Computed values

## RhO⁻ + Br dissociation channel of electron attachment to an isolated RhOBr molecule
PBE0-D3(BJ)//ωB97X-D3(BJ) results
remark: not checked against measurements
thermochemical threshold E_th(0 K): 1.50 eV

## e + Sc(OH)3 → OH + Sc(OH)2+ + 2e (dissociative ionization, gas phase)
CCSD(T)//ωB97X-D3(BJ) results
remark: not checked against measurements
thermochemical threshold E_th(0 K): 11.61 eV

## gas-phase dissociative electron attachment e⁻ + GeMe3(OiPr) → GeMe3 + OiPr⁻
r2SCAN-D4//ωB97X-D3(BJ) results
remark: not checked against measurements
thermochemical threshold E_th(0 K): 2.15 eV

## gas-phase dissociative ionization e⁻ + InMe2F → InMe2⁺ + F + 2 e⁻
r2SCAN-D4//ωB97X-D3(BJ) results
remark: not checked against measurements
thermochemical threshold E_th(0 K): 11.07 eV

## electron-induced dipolar dissociation of gaseous ScCl2Br into Cl⁻ and ScClBr⁺
B2GP-PLYP-D3(BJ)//ωB97X-D3(BJ) results
remark: not checked against measurements
thermochemical threshold E_th(0 K): 8.76 eV

## the gas-phase dissociative ionization e⁻ + RuCl(CO) → RuCl⁺ + CO + 2 e⁻
B2GP-PLYP-D3(BJ)//ωB97X-D3(BJ) results
remark: not checked against measurements; a ground state's spin is unsure
thermochemical threshold E_th(0 K): 10.13 eV

## the gas-phase ion-pair formation e⁻ + TiCpH → TiCp⁺ + H⁻ + e⁻
PBE0-D3(BJ)//ωB97X-D3(BJ) results
remark: not checked against measurements
thermochemical threshold E_th(0 K): 7.95 eV

## the gas-phase dissociative ionization e⁻ + SiFBrI → SiFBr⁺ + I + 2 e⁻
B2GP-PLYP-D3(BJ)//ωB97X-D3(BJ) results
remark: not checked against measurements
thermochemical threshold E_th(0 K): 11.12 eV